Computed values

bcc Fe by r2SCAN -> elastic Debye temperature 421.5 K; vs experiment: Debye temperature = 467 K (α, bcc)
Ge2 Si1 in P3m1, #156 by PBEsol -> elastic Debye temperature 406.9 K
F5 Mo2 in C2/c, #15 by PET-OMat-S (machine-learned potential) (remark: not the ground state) -> elastic Debye temperature 252.7 K
NaPt2S3 in R-3m by PBEsol -> elastic Debye temperature 192.2 K
As2 In3 Sb1 in Pm, #6 by PBE (remark: doubtful) -> elastic Debye temperature 212.8 K
MgZnO2 in Cmmm by PBE -> elastic Debye temperature 432.0 K
ordered Mg0.4Zn0.6S0.8Se0.2 in R3m, #160 by PBEsol -> elastic Debye temperature 318.0 K
H1 O4 Rb1 S1 in P21/c, #14 by PBEsol -> elastic Debye temperature 212.7 K
Cd2SeTe in P-4m2 by SevenNet-0 (machine-learned potential) -> elastic Debye temperature 140.7 K
HfZrCN in P4/mmm by PBEsol -> elastic Debye temperature 625.1 K
wurtzite GaAs in P63mc, #186 by r2SCAN -> elastic Debye temperature 346.1 K; vs experiment: GaAs (zincblende, F-43m): Debye temperature = 346 K (from elastic constants)
Al2 C1 S1 in P3m1, #156 by PBEsol -> elastic Debye temperature 628.0 K
In1 Zn2 Zr1 in P4/mmm, #123 by PBE -> elastic Debye temperature 340.8 K
Ta2SiC in P4/mmm by r2SCAN -> elastic Debye temperature 450.0 K
Al1 O3 Sc1 in R3c, #161 by r2SCAN -> elastic Debye temperature 803.9 K
Ag1 Zr1 in R-3m, #166 by PET-MAD-S 1.6 (machine-learned potential) -> elastic Debye temperature 151.3 K